Calculated properties

Compound	Case	Functional	Remark	Result
the reaction CHOH* → COH* + H* on Al-terminated Ni2Al3(10-11)	-	harmonic transition-state theory on optB88-vdW//rev-vdW-DF2	the same calculation in rev-vdW-DF2 missed its lab check on barriers	log10(k$_{1}$/s⁻¹), forward step, T = 200 °C -1.3; log10(k$_{1}$/s⁻¹), forward step, T = 300 °C 1.3; log10(k$_{1}$/s⁻¹), forward step, T = 400 °C 3.2; log10 of the reverse rate coefficient in s⁻¹ per surface site at 300 °C, for unit coverages of the reacting species -0.4
amorphous SiBCN with 8 at.% H (Si$_{28}$B$_{24}$N$_{54}$C$_{8}$H$_{10}$ model)	reaction Si-N + CH3OH → Si-OCH3 + H-N of one molecule with one Si-N bond, one site selected for a low-lying transition state and product, d(Si–N) = 1.84 Å, ∠Si–N–Si = 108° and 129° involving this bond, attacked Si with 4 N neighbors, leaving N with 3 Si	PBE0-D3(BJ) on r2SCAN+rVV10 geometries	not checked against measurements; the glass is a bond-switching model; this glass's gap and easiest reactions may be those of defects	energy of the pre-reaction complex relative to the gas-phase molecule and the bare glass -1.05 eV